DFT results

We ran DFT (PBEsol) on the band of the Ge-H stretch of GeH bonded to Ge and two Si (one mode per cell) at the reacting site after the step SiH4(g) → SiH3* + H* (at the two atoms of one dimer (bare Ge and bare Ge)) on otherwise H-covered Si(001)-2×1 (2.4 nm² cell) (remark: the product may have lower forms) and found that its harmonic vibrational wavenumber ν̃ is 2007 cm⁻¹.